formula  system  theory  remark  result
dehydrated amorphous SiO2 with strained, exposed Si sites and 1.4 free OH/nm²  intact adsorbed EtOH, adsorption density 0.69 nm⁻²  r2SCAN on r2SCAN+rVV10 geometries  one small patch, and a learned potential made the glass; the surface is metastable, as it has a lower form  vacuum level with the adsorbate relative to that of the adsorbate-free surface -0.92 eV
polar orthorhombic (Pca21) ZrO2 with Al on 6.25% of the cation sites and compensating vacancies on 1.56% of the O sites  (001) film at -3% biaxial strain, one quasi-random Zr30Al2O63 cell, single domain, axis 1 the long one and 3 along the polarization as counted from fluorite  r2SCAN+rVV10  -  clamped-ion C33 467 GPa